Computed values

DFT (r2SCAN) run on rhombohedral magnesium germanium nitride (MgGeN₂) (No. 166) finished: mean electron mass = 0.41 m_e
DFT-PBEsol run on zincblende zinc oxide finished: mean electron mass = 0.12 m_e; vs experimental value: ZnO (P63mc): electron mass 0.26 m_e (average over directions if wurtzite)
DFT (r2SCAN) run on zincblende aluminum arsenide (No. 216) finished: mean electron mass = 0.31 m_e; vs experimental value: electron mass 0.71 m_e (low temperature)
rev-vdW-DF2 run on tetragonal LiRbI₂ (No. 123) finished: mean electron mass = 0.33 m_e